First-principles data

Calculations on an O atom (bonded to 1 In and 2 Ga; 4.00 Å from the defect) at interstitial H (charge +1; as a hydroxyl; nearest metals Zn at 2.5 Å, Ga at 2.5 Å, Zn at 2.5 Å, Ga at 2.7 Å and Zn at 3.0 Å) in low-density amorphous InGaZnO4 (5.53 g/cm³) with HSE06 on r2SCAN geometries (remark: such values missed their lab check; a learned potential made the glass) yield an oxygen-17 quadrupolar coupling C_Q of 5.14 MHz.